First-principles data

At the GGA-PBEsol level, a single Mo adatom at an A step (with a square microfacet) of Al(111) (remark: the same calculation in r2SCAN+rVV10 missed its lab check on barriers; a lower site may have been missed; the adatom is metastable, as it's lower once it enters or rearranges the surface) shows an activation energy for adatom hopping on the upper terrace of 0.270 eV, a diffusion barrier for hopping along the lower step edge of 0.570 eV, a barrier for adatom descent by rolling over the step edge, from the upper-edge site of 1.387 eV, an Ehrlich–Schwöbel barrier via hopping (saddle-point energy at the step minus that on the terrace) of 1.118 eV, a downhill exchange barrier at the step, from the upper edge of 0.311 eV and an ES barrier for descent by exchange, E<sub>saddle</sub>(step) − E<sub>saddle</sub>(terrace) of 0.041 eV.

According to GGA-PBEsol, a single Al adatom at a close-packed step of Ag(100) (remark: the same calculation in r2SCAN+rVV10 missed its lab check on barriers) has an activation energy for adatom hopping on the upper terrace of 0.667 eV, a diffusion barrier for hopping along the lower step edge of 0.449 eV, a barrier for adatom descent by rolling over the step edge, from the upper-edge site of 0.847 eV, an Ehrlich–Schwöbel barrier via hopping (saddle-point energy at the step minus that on the terrace) of 0.257 eV, a downhill exchange barrier at the step, from the upper edge of 0.274 eV and an ES barrier for descent by exchange, E<sub>saddle</sub>(step) − E<sub>saddle</sub>(terrace) of -0.317 eV.

According to RPBE, a stepped Rh(100) surface with a single Cr adatom at a close-packed step (remark: the same calculation in r2SCAN+rVV10 missed its lab check on barriers; functionals disagree on its spin) has an activation energy for adatom hopping on the upper terrace of 0.666 eV, a diffusion barrier for hopping along the lower step edge of 0.512 eV, a barrier for adatom descent by rolling over the step edge, from the upper-edge site of 0.949 eV, an Ehrlich–Schwöbel barrier via hopping (saddle-point energy at the step minus that on the terrace) of 0.400 eV, a downhill exchange barrier at the step, from the upper edge of 0.615 eV and an ES barrier for descent by exchange, E<sub>saddle</sub>(step) − E<sub>saddle</sub>(terrace) of 0.067 eV.

At the GGA-PBEsol level, a single Mo adatom at a close-packed step of Pd(100) (remark: the same calculation in r2SCAN+rVV10 missed its lab check on barriers; the adatom is metastable, as it's lower once it enters or rearranges the surface; it may sink or react before it hops) shows an activation energy for adatom hopping on the upper terrace of 1.709 eV, a diffusion barrier for hopping along the lower step edge of 1.036 eV, a barrier for adatom descent by rolling over the step edge, from the upper-edge site of 1.807 eV, an Ehrlich–Schwöbel barrier via hopping (saddle-point energy at the step minus that on the terrace) of 0.098 eV and an ES barrier for descent by exchange, E<sub>saddle</sub>(step) − E<sub>saddle</sub>(terrace) of 0.098 eV.

According to r²SCAN+rVV10, one Ta adatom at the A step of Os(0001), the step with a square microfacet (remark: this method missed its lab check on barriers) has an activation energy for adatom hopping on the upper terrace of 0.605 eV, a diffusion barrier for hopping along the lower step edge of 1.211 eV, a barrier for adatom descent by rolling over the step edge, from the upper-edge site of 1.272 eV, an Ehrlich–Schwöbel barrier via hopping (saddle-point energy at the step minus that on the terrace) of 0.840 eV, a downhill exchange barrier at the step, from the upper edge of 0.890 eV and an ES barrier for descent by exchange, E<sub>saddle</sub>(step) − E<sub>saddle</sub>(terrace) of 0.458 eV.

At the RPBE level, an isolated Ni atom adsorbed at the B-type ledge of Zr(0001) (triangular microfacet geometry) (remark: the same calculation in r2SCAN+rVV10 missed its lab check on barriers; the adatom is metastable, as it's lower once it enters or rearranges the surface; the program warned about an electronic state; the slab's magnetism may be an artefact) shows an activation energy for adatom hopping on the upper terrace of 0.173 eV, a diffusion barrier for hopping along the lower step edge of 0.078 eV, a barrier for adatom descent by rolling over the step edge, from the upper-edge site of 1.213 eV, an Ehrlich–Schwöbel barrier via hopping (saddle-point energy at the step minus that on the terrace) of 1.030 eV, a downhill exchange barrier at the step, from the upper edge of 0.376 eV and an ES barrier for descent by exchange, E<sub>saddle</sub>(step) − E<sub>saddle</sub>(terrace) of 0.192 eV.